{"compound": "SSc2SeTe", "system": "nanosheet", "method": "HSE06", "calculated smallest valence-to-conduction band gap at the same k-point [eV]": 2.288}
{"compound": "PtSSe", "system": "sheet", "method": "r2SCAN", "calculated smallest valence-to-conduction band gap at the same k-point [eV]": 1.875}